Calculated properties

* baddeleyite (zirconia), lanthanum-on-zirconium substitution (LaZr), charge +2, spin 3/2, about C1 symmetry, nucleus: Zr with 7 O at 2.01 to 2.35 Å, 6.66 Å from the atom with the most spin: PBEsol on HSE06 geometries (remark: a lower, rearranged state exists; the isotropic part lacks core polarization) Zr-91 spin-dipolar hyperfine constant A_dip (A∥ = A_iso + 2A_dip) -0.54 MHz